DFT results

According to PBEsol, orthorhombic ordered MgSb0.5As1.5 (space group Cmc2_1, orthorhombic) has an electron band mass of 0.36 mₑ. According to r2SCAN+D3(BJ), an atomically thin sheet of monoclinic ordered Zr0.5Ti0.5S2 (space group P2/m, monoclinic) (layer number N = 1) (remark: doubtful) has an electron band mass of 0.50 mₑ. At the r2SCAN+rVV10 level, monoclinic I3Ir (space group C2/m, monoclinic) (remark: doubtful) shows an electron band mass of 1.32 mₑ. According to PBEsol, tetragonal Na3S4Ta (space group I-42m, tetragonal) has an electron band mass of 1.03 mₑ. At the r2SCAN+D3(BJ)-ATM+SOC level, a sheet of InS (space group R-3m) (3 layers) shows an electron band mass of 0.22 mₑ. According to rev-vdW-DF2, monoclinic Al2Ga4In2S4SeTe3 (space group Cm, monoclinic) has an electron band mass of 0.14 mₑ. According to rVV10, a sheet of Hf3PtS8 (space group P2/m) (2 layers) has an electron band mass of 0.59 mₑ. According to GLLB-SC, triclinic AsS2Tl (space group P-1, triclinic) has an electron band mass of 0.36 mₑ. According to TASK, monoclinic AsNaS2 (space group C2/c, monoclinic) (remark: doubtful) has an electron band mass of 0.64 mₑ. At the r2SCAN level, Tl3SbAs2Te6 (space group C2/m) shows an electron band mass of 0.11 mₑ. According to LDA, orthorhombic ordered PbSe0.8Te0.2 (space group Immm, orthorhombic) (remark: doubtful: the gap is so narrow that the bands may be inverted) has an electron band mass of 0.11 mₑ. At the vdW-DF2 level, monoclinic Al4As2InSb3 (space group Cm, monoclinic) shows an electron band mass of 0.06 mₑ. At the r2SCAN level, trigonal CaF6GaLi (space group P312, trigonal) shows an electron band mass of 0.61 mₑ. At the PBEsol level, Be6Hg2MgZn3Te12 (space group Cm) (remark: doubtful) shows an electron band mass of 0.36 mₑ. At the LDA level, rhombohedral Al3GaMg2O8 (space group R-3m, rhombohedral) shows an electron band mass of 0.38 mₑ. At the HSEsol level, an atomically thin sheet of rhombohedral Cl6Na2Zr (space group R-3, rhombohedral) (layer number N = 1) (remark: doubtful) shows an electron band mass of 2.38 mₑ.